[MACE-MPA-0 (machine-learned potential)] alpha-dicalcium silicate (No. 164): ΔHf = -3.09 eV/atom [experimental value: Ca2SiO4 (phase not stated): formation enthalpy = -538.5 kcal/mol (298 K)]
[DFT (r2SCAN)] ordered NbS1.5Se0.5 (No. 187), P-6m2 ordered phase, 15% dissimilar pairs (remark: doubtful: it includes the strain energy of another functional's geometry): ΔHf = -1.15 eV/atom
[DFT (PBE)] defect chalcopyrite zinc thiogallate (No. 82): ΔHf = -0.74 eV/atom
[vdW-DF-cx] TaWRh6 (No. 123): ΔHf = -0.43 eV/atom